Calculated properties

We ran r2SCAN ΔSCF on a nearest-neighbor S_O–H_i pair in baddeleyite-type HfO2 (charge +3, on the O site with 3 Hf at 2.04 to 2.14 Å, atom: O with 1 H at 0.98 Å, 3 Hf at 2.23 to 2.29 Å, 1 O at 2.55 Å and 1 S at 2.61 Å, 1.0 Å from the defect) (remark: such values missed their lab check) and found that its core-level O 1s binding-energy shift (relative to the same site in the perfect crystal) is 2.50 eV, its core-level O 1s binding-energy shift (relative to the mean over O's sites in the perfect crystal) is 2.26 eV, its initial-state part of the O 1s shift (relative to the same site in the perfect crystal) is 1.96 eV and its final-state (screening) part of the O 1s shift (relative to the same site in the perfect crystal) is 0.54 eV.
We ran DFT (r2SCAN) on rhombohedral GeTe (R3m, no. 160) (polar rhombohedral structure, in compression along [10-10], other stresses relaxed) (remark: past the first instability in r2SCAN) and found that its volume change (at 20% compressive strain) is 3.9 %, its volume change (at 21% compressive strain) is 3.4 %, its volume change (at 21.7% compressive strain) is 3.2 %, its volume change (at 22% compressive strain) is 2.8 %, its volume change (at 22.5% compressive strain) is 2.4 % and its volume change (at 23% compressive strain) is 2.1 %.
When Ni(tmeda)Cl2/HCHO thermal ALD of Ni on Ni(111) (doses: 10 Pa for 2 s then 100 Pa for 10 s, with 5 s purges, tmeda: tetramethylethylenediamine) is calculated with a mean-field microkinetic model on r2SCAN+rVV10//rev-vdW-DF2 (worse than guessing on published processes) (remark: this model missed its lab check; the model has no sink for the precursor's carbon, so any that stays limits growth; the precursor may be bound too weakly, as this method favours another spin; no growth of Ni, with solid C favoured; that may be false, as this functional puts deposition too far uphill), the net Ni growth per cycle (100 °C) is 0.00 atoms/nm².
When the first transition state (TS1) for breaking the Si-N bond of the Si3N4 model cluster Si(OH)3-NHSiH3 with HF in water (4 further explicit waters, etchant at 1 mol/L, associative path; at this point: Si-F forms) is calculated with ωB97M-V/SMD//B3LYP-D4, the Si-N Wiberg bond order (bond to the leaving group) is 0.51, the intrinsic atomic orbital charge on the central Si is 1.88 e, the intrinsic atomic orbital charge on the leaving N is -0.94 e and the Si-F Wiberg bond order (forming bond) is 0.16.
When a C atom (bonded to H and 2 C; one of 2 alike) of intact adsorbed ScCp3 on pristine Cu(111) (coverage 1.14 per nm²) is calculated with r2SCAN on r2SCAN+rVV10 geometries (remark: partly dissociated, with a bond stretched by over 18%), the Bader charge of C (ground state) is -0.14 e, the Bader charge of C (with the core hole, counting its charge) is -1.24 e, the adsorbate's gain of Bader electrons with the core hole (which overstates the charge transfer) is 0.69 and the range of the initial-state C 1s shifts over the like atoms (highest less lowest) is 0.18 eV.
When the reaction Ni(tmeda)Cl2* → Ni(tmeda)Cl* + Cl* on Al/Ni-terminated NiAl(110) precovered with 6.1 Cl per nm² (1.64 nm² cell, tmeda: tetramethylethylenediamine) is calculated with RPBE//rev-vdW-DF2 (remark: the barrier may be too high, as the path starts above the reactants' lowest state; the layer rearranges into a higher form than its reference, and a lower one may exist; the search may have missed a lower arrangement of the layer; no saddle was found on the path; may be bound too weakly, as this method favours another spin), the energy of the proposed path's top above the adsorbed reactant is 1.29 eV and the energy of the proposed path's top less that on the clean surface, both relative to the gas is 1.05 eV.
We ran rev-vdW-DF2 on the band of the antisymmetric C-H stretch of CH3 bonded to Si (6 modes per cell) at the reacting site before the step O-SiMe3* + ZrCp(NMe2)3 → O-Zr(C5H5)(NMe2)2* + SiMe3(NMe2) (earlier: SiMe3(NMe2) binds at O-H and loses NMe2 as HNMe2) on α-cristobalite SiO2(101) surface with 4.9 single silanol groups per nm² (1.6 nm² cell) and found that its mean length of the stretching bonds is 1.103 Å.
We ran DFT (r2SCAN) on the recoil ejection of MoN from the surface of clean Mo(110) + 4.8 N/nm² (kick along the outward normal to the group MoN as a whole with ligands that it shared with its neighbours, which has 10 Mo-Mo, 1 Mo-N and 2 N-Mo bonds to the surface and whose Mo lies 0.94 Å below the highest atom, 0.84 nm² cell at 0 K) and found that its mean Bader charge of the Mo bonded to it (before the kick) is 0.23 e and its mean Bader charge of the N bonded to it (before the kick) is -1.20 e.
We ran optB88-vdW on rev-vdW-DF2 geometries on an ordered monolayer of the amine C10H6F17N (R-NH2 → RNH2*, R = 1H,1H,2H,2H-perfluorodecyl) on clean MgO(100) (remark: this kind of calculation missed its lab check) and found that its packing density with the lowest energy per molecule (out of 2.84, 3.25 and 3.79) is 2.84 molecules/nm².
When the reaction F(g) → F(surface) on Si(111), with one F on each top Si atom, after adsorbing 6.9 F per nm² (1.15 nm² cell) is calculated with r2SCAN+rVV10 (remark: this method missed its lab check on metals; a rebuilt layer, which a real surface needn't reach), the mean reaction energy (from zero up to this coverage) is -4.82 eV.
We ran DD-PBE0 on HSE06 geometries on a nearest-neighbor Al_Zr–Ta_Hf pair in ordered Hf0.5Zr0.5O2 (Pc, no. 7) (polar orthorhombic phase, Hf and Zr in alternate (001) planes, charge -1, spin 1/2, about C1 symmetry, nucleus: Hf with 7 O at 2.09 to 2.32 Å, 3.42 Å from the atom with the most spin) (remark: hardly checked against measurements for such a metal; the isotropic part lacks core polarization) and found that its isotropic ¹⁷⁷Hf hyperfine coupling a is 10.4 MHz and its axial ¹⁷⁷Hf hyperfine coupling b (A∥ = a + 2b) is -0.52 MHz.
We ran PBEsol ΔSCF on r2SCAN+rVV10 geometries on a Cl atom (in AlCl; bonded to Al) of reacted AlCl3 (split into AlCl (on N) and 2 × Cl (on Si)) on beta-Si3N4 (10-10) (clean surface) (coverage 0.76 per nm²) (remark: not checked against measurements; other products may be lower) and found that its core-level Cl 2p3/2 binding-energy shift (relative to Cl bonded to Al in gaseous AlCl3) is -1.33 eV.